Simulation summary

NH$_3$ on am-Ta$_2$O$_5$ with a surface OH concentration of 4.7×10¹⁴ cm⁻², non-dissociative adsorption, θ = 0.79 nm⁻²; r2SCAN+rVV10 (remark: not checked against measurements; one small patch, and a learned potential made the glass; the surface is metastable, as it has a lower form); E$_{ads}$ (negative for stable adsorption): -1.12 eV